Computed values

compound & case & method & theoretical widest gap near the Fermi level [eV] & theoretical gap between filled and empty levels [eV] \\
\hline
zinc gallate spinel & point defect Re_Zn, 1/4 substitution & AM05 & 2.432 & 0.000 \\